Computed values

crystal & system & method & remark & result \\
\hline
interstitially H-doped Σ5 (210)[001] symmetric tilt GB in CsCl-type NiAl & solute coverage 1.36 atoms/nm² & r2SCAN & - & shortest H-Ni contact 1.61 angstrom; Bader charge of the H solute -0.31 e; change in grain boundary normal expansion with respect to the clean boundary 0.03 angstrom \\
hydrogen occupying interstitial sites at the (101) twin boundary of MnP-structured NiSi & solute coverage 0.99 atoms/nm² & r2SCAN & a lower structure may exist & shortest H-Ni contact 1.64 angstrom; shortest H-Si contact 2.07 angstrom; Bader charge of the H solute -0.23 e; change in grain boundary normal expansion with respect to the clean boundary 0.03 angstrom \\